Q: What does r2SCAN on HSE06 geometries give for the vacancy–Sb complex (V_Si–Sb_Si) in diamond cubic Si (space group #227) (charge -2, spin 1/2, about D3d symmetry, nucleus: Si with 4 Si at 2.34 to 2.37 Å, 2.34 Å from the atom with the most spin, mean of 12 alike) (remark: probably depends on the cell's size; sensitive to the k-mesh; the isotropic part lacks core polarization)?
A: The isotropic ²⁹Si hyperfine coupling a is 4.62 MHz and the axial ²⁹Si hyperfine coupling b (A∥ = a + 2b) is 0.34 MHz.